First-principles data

formula  symmetry  case  theory  remark  result
Si$_4$C  I4$_1$/amd  (110)-oriented surface, 9.9 Å film  r2SCAN meta-GGA  -  electronic density of states near the Fermi level (within about 0.2 eV) 0.195 states/eV per atom
K$_2$RuBr$_6$  C2/m  -  vdW-DF  -  electronic density of states near the Fermi level (within about 0.2 eV) 0.668 states/eV per atom; degree of spin polarisation around E$_F$ -99.94 %; highest spin magnetic moment among all atomic sites 1.345 Bohr magnetons
NaMoF$_6$  Fm$\bar{3}$m  -  r2SCAN meta-GGA  -  electronic density of states near the Fermi level (within about 0.2 eV) 0.974 states/eV per atom; degree of spin polarisation around E$_F$ 100 %; highest spin magnetic moment among all atomic sites 0.886 Bohr magnetons
Ca$_2$YZn$_3$  P4/mmm  (110)-oriented surface, 7.6 Å film  r2SCAN+SOC  doubtful  electronic density of states near the Fermi level (within about 0.2 eV) 0.925 states/eV per atom